compound	symmetry	system	functional	calculated smallest direct gap [eV]
Zr2Pt2GeSi	R3m	-	HLE17	1.493
CdInAlTe4	I-4	using the ZnInAlTe4 cell parameters	HSE06 hybrid DFT	2.079
SnPbSeTe	Pmn21	-	rSCAN	0.822
GaAl2BAs4	P3m1	using the GaAl2BP4 cell parameters	HSE06 hybrid DFT	0.974